| Formula | Space group | System | Method | Remark | Result |
|---|---|---|---|---|---|
| CH3C(CH3)O* + O* → CH3C(CH2)O* + OH* step on the (111) surface of Cu | - | - | rev-vdW-DF2 | - | stretched C-H bond length in the TS geometry (bond breaking) 1.34 Å; TS H···O distance (bond formation) 1.28 Å; ν‡ (magnitude of the imaginary frequency, fixed slab) 1089 cm-1; Bader charge on the adsorbate in the transition state (net) -1.07 e; ΔZPE‡ (forward) -0.12 eV |
| wurtzite zinc oxide | P63mc | selenium substituting for oxygen | HSE06 | - | shortest Se–O bond length, q = +2 1.88 Å; selenium displacement from the lattice site in the +2 charge state 0.48 Å; shortest Se–Zn bond length, q = 0 2.31 Å; selenium displacement from the lattice site in the 0 charge state 0.08 Å |
| carbon | Fd-3m | (111) equi-biaxial tensile straining with free Poisson relaxation perpendicular to the plane | r2SCAN | - | energy relative to the unstrained crystal at 0.8% in-plane biaxial strain 2.7 meV/atom; energy relative to the unstrained crystal at 2% in-plane biaxial strain 17.0 meV/atom; energy relative to the unstrained crystal at 4% in-plane biaxial strain 65.2 meV/atom; energy relative to the unstrained crystal at 6% in-plane biaxial strain 139.7 meV/atom; energy relative to the unstrained crystal at 8% in-plane biaxial strain 236.4 meV/atom; energy relative to the unstrained crystal at 10% in-plane biaxial strain 351.3 meV/atom |
| otherwise H-saturated Si(001)(2×1) | - | reaction SiH4(g) → SiH3* + H* (dissociative adsorption) at the two atoms of one dimer (bare Si and bare Si), 2.36 nm² slab cell | transition-state theory on RPBE//r2SCAN+rVV10 | r2SCAN+rVV10 missed its lab check on barriers | decadic logarithm of the rate per available site in 1/s, from the gas phase over the barrier, at 1 Torr and 400 °C -0.2; decadic logarithm of the rate per available site in 1/s, from the gas phase over the barrier, at 1 Torr and 600 °C 0.5; decadic logarithm of the rate per available site in 1/s, from the gas phase over the barrier, at 1 Torr and 800 °C 1.1; decadic logarithm of the rate per available site in 1/s, from the gas phase over the barrier, at 1 Torr and 1000 °C 1.4 |
| calcium monosilicide | Cmcm | Si-rich by 0.2 at.% | RPBE + transition-state theory with r2SCAN vibrations | the same calculation in r2SCAN missed its lab check on diffusion in compounds; a lower path may exist | Ea of the formula-unit net-transport diffusivity (not tracer) at 300 °C, ∥ a 1.40 eV; lg(D∥a/(cm²/s)) for net, non-tracer transport of complete formula units, T = 100 °C -22.7; lg(D∥a/(cm²/s)) for net, non-tracer transport of complete formula units, T = 300 °C -16.0; lg(D∥a/(cm²/s)) for net, non-tracer transport of complete formula units, T = 400 °C -14.2 |
| unsupported (001) nanosheet comprising 2 cationic layers of orthorhombic Pca21-HfO2 | - | polar axis along c, 1×2 cell, 1 O²⁻ moved from the negative to the positive face per 52 Å² cell, face polarity as cut | r2SCAN+rVV10 | not checked against measurements; the film left that phase as it relaxed, and what it became depends on the search | cation-plane spacing d(1–2), numbered inwards from the face at the positive end of the polarisation 2.318 Å |
| niobium phosphide | I41md | unsupported 0.44-nm-thick nanosheet with (112) faces, made, 4-atomic-layer slab, asymmetrically terminated, topmost layer Nb, 300 K, J ∥ [1-10] | r2SCAN | not checked against measurements | ballistic conductance per width G/W at -0.2 eV relative to the Fermi level 2.27 G₀/nm; ballistic conductance per width G/W at -0.1 eV relative to the Fermi level 0.902 G₀/nm; ballistic conductance per width G/W at +0.1 eV relative to the Fermi level 0.713 G₀/nm; ballistic conductance per width G/W at +0.2 eV relative to the Fermi level 1.68 G₀/nm |
| rock salt AlN with Ga on 83.3% of the cation sites | - | stress-free, one quasi-random Ga40Al8N48 cell | PBEsol | the same calculation in HSE06 missed its lab check | calculated bandgap energy (counting any defect levels) 0.98 eV |
| breaking of the Ge-O bond in a cluster model of GeO2, Ge(OH)F2-OGe(OH)3, by aqueous H2O2 along a pathway that preserves the latter's O-O bond | - | 3 additional explicit H₂O, etchant at 1 mol L⁻¹, associative reaction path | LC-ωPBE-D3(BJ)/SMD//B3LYP-D4 | this method missed its lab check | ΔG of the reactant complex vs. separated reactants (25 °C) 14.7 kJ mol⁻¹; free energy of the Ge–O bond-forming transition state TS1 relative to the isolated reactants at 25 °C 26.5 kJ mol⁻¹; free energy of intermediate 1 (adduct) at 25 °C with respect to the separated reactants 1.5 kJ mol⁻¹; ΔG_TS2 relative to the free reactants (Ge-O bond forming, T = 25 °C) 30.1 kJ mol⁻¹; second-intermediate free energy referenced to the free reactants (adduct, 25 °C) 17.8 kJ mol⁻¹; Gibbs free energy change at 25 °C from the isolated reactants to the third transition state (transfer of hydrogen) 23.7 kJ mol⁻¹ |
| bare non-crystalline InGaZnO4 | - | C atom (bonded to 2 O and C) of intact adsorbed acetic acid, surface coverage 0.86 nm⁻² | r2SCAN on r2SCAN+rVV10 geometries | one small patch, and a learned potential made the glass; at best metastable, as a reacted form is lower; less sure, as electrons probably drifted into a level that the hole pulls down | Bader charge on C in the core-hole state, including the charge of the hole 0.46 e; adsorbate's uptake of Bader electrons in response to core ionisation (overstates the charge transfer) 0.28 |
| Ti(N(CH3)2)2(C2H5)Cl adsorbed on Al-terminated γ-TiAl(110) | - | - | rev-vdW-DF2 | - | d_min(Ti–Al), adsorbate Ti to surface Al 2.77 Å; shortest adsorbate-surface Ti-Ti bond length 2.85 Å; d_min(C–Al), adsorbate C to surface Al 2.40 Å; d_min(N–Al), adsorbate N to surface Al 1.95 Å; d_min(Cl–Al), adsorbate Cl to surface Al 2.42 Å; longest titanium-carbon bond length in the adsorbate 2.51 Å |
| Hf0.5Zr0.5O2 on SiO2/Si(001) | - | model's only O atom bonded to two Si and one Zr in the amorphous SiO2 on the channel's lower face in a stack | PBEsol on HSE06 geometries | atoms' shifts narrowly missed their lab check; one small model of the interface; includes this model's interface dipole | initial-state O 1s binding-energy shift (relative to the mean line inside the amorphous SiO2 on the channel's upper face) 0.89 eV |